ωB97M(2) with measured sublimation enthalpies and rev-vdW-DF2's formation energy of the solid predicts that the reaction Ti(CH3CH(CH3)O)4(g) + 2 SiH4(g) → TiSi2(s) + 4 CH3C(CH3)O(g) + 6 H2(g) (remark: the same calculation in ωB97M-V missed its lab check) has a reaction enthalpy at 298 K of 4.38 eV.
ωB97M-V with measured sublimation enthalpies gives the reaction MoOF4(g) + 7/4 chd(g) → Mo(s) + 5/3 C6H6(g) + 1/2 CO2(g) + 4 HF(g) (chd: 1,3-cyclohexadiene) (remark: this method missed its lab check) a reaction enthalpy at 298 K of -0.45 eV.
ωB97M-V with measured sublimation enthalpies and rev-vdW-DF2's formation energy of the solid gives the reaction Ni(CH2CHCH2)Cp(g) + 3 SiH2I2(g) → NiSi2(s) + CpH(g) + CH3CHCH2(g) + SiI2(g) + 4 HI(g) (remark: this method missed its lab check) a reaction enthalpy at 298 K of 1.04 eV.
ωB97M-V with measured sublimation enthalpies and rev-vdW-DF2's formation energy of the solid gives the reaction 3 Mo(CO)6(g) + 2 SiH2I2(g) → Mo3Si(s) + SiI4(g) + 18 CO(g) + 2 H2(g) (remark: this method missed its lab check) a reaction enthalpy at 298 K of 5.13 eV.
ωB97M(2) with measured sublimation enthalpies and rev-vdW-DF2's formation energy of the solid gives the reaction Ru(EtCp)2(g) + Al(C2H5)3(g) → RuAl(s) + 2 cyclo[C(CHCH3)CHCHCHCH](g) + 3/2 C2H4(g) + 3/2 C2H6(g) + H2(g) (remark: the same calculation in ωB97M-V missed its lab check) a reaction enthalpy at 298 K of 2.26 eV.
ωB97M(2) with measured sublimation enthalpies and rev-vdW-DF2's formation energy of the solid gives the reaction 2 Co(iPr-dad)2(g) + 9 AlH3(N(CH3)3)(g) → Co2Al9(s) + 9 N(CH3)3(g) + 12 C2H4(g) + 8 HCN(g) + 35/2 H2(g) (iPr-dad: 1,4-diisopropyl-1,4-diazabutadiene) (remark: the same calculation in ωB97M-V missed its lab check) a reaction enthalpy at 298 K of 16.31 eV.
ωB97M(2) with measured sublimation enthalpies and rev-vdW-DF2's formation energy of the solid predicts that the reaction NiCp2(g) + 2 SiH3Cl(g) → NiSi(s) + 2 CpH(g) + SiCl2(g) + 2 H2(g) (remark: the same calculation in ωB97M-V missed its lab check) has a reaction enthalpy at 298 K of 0.43 eV.
ωB97M(2) with measured sublimation enthalpies and rev-vdW-DF2's formation energy of the solid gives the reaction Co(EtCp)2(g) + 2 SiH4(g) → CoSi2(s) + 2 cyclo[C(CHCH3)CHCHCHCH](g) + 5 H2(g) (remark: the same calculation in ωB97M-V missed its lab check) a reaction enthalpy at 298 K of 1.57 eV.
CCSD(T) with measured sublimation enthalpies predicts that the reaction Ru(C2H5)Cp(CO)2(g) + 16/3 O3(g) → Ru(s) + 9 CO2(g) + 5 H2(g) has a reaction enthalpy at 298 K of -42.40 eV.
ωB97M(2) with measured sublimation enthalpies and rev-vdW-DF2's formation energy of the solid gives the reaction MoBr4(g) + 4 SiH4(g) → MoSi2(s) + 2 SiBr2(g) + 8 H2(g), per MoBr4 consumed (remark: the same calculation in ωB97M-V missed its lab check) a reaction enthalpy at 298 K of -1.73 eV.
ωB97M-V with measured sublimation enthalpies and rev-vdW-DF2's formation energy of the solid predicts that the reaction Co(Me-amd)2(g) + Al(C2H5)3(g) → CoAl(s) + 2 CH3CN(g) + 4 C2H4(g) + 2 HCN(g) + 9/2 H2(g) (Me-amd: N,N'-dimethylacetamidinate) (remark: this method missed its lab check) has a reaction enthalpy at 298 K of 4.98 eV.
ωB97M(2) with measured sublimation enthalpies predicts that the reaction Ir(C2H4)2(acac)(g) + 3/2 N2H4(g) → Ir(s) + 2 C2H4(g) + 3 HCN(g) + 2 CO(g) + 5 H2(g) (acac: acetylacetonate) (remark: the same calculation in ωB97M-V missed its lab check) has a reaction enthalpy at 298 K of 4.70 eV.